First-principles data

| Formula | Space group | Functional | Remark | Highest Γ-point phonon frequency [cm^-1] |
|---|---|---|---|---|
| InScYN3 | Imm2 | PBE | without LO-TO splitting | 516 |
| TiZrSi2 | Pmn2_1 | PET-OMAD-S (machine-learned potential) | without LO-TO splitting | 427 |
| GaVC2 | P63mc | PBE | without LO-TO splitting | 857 |
| Al3Cu2Ir | Cmmm | PET-MAD-S 1.6 (machine-learned potential) | without LO-TO splitting | 340 |